According to r²SCAN, monoclinic Y-Ni-Zn compound YNi4Zn8 [C2/m] has a density of states N(E) averaged over approximately EF ± 0.4 eV of 0.494 states/eV per atom.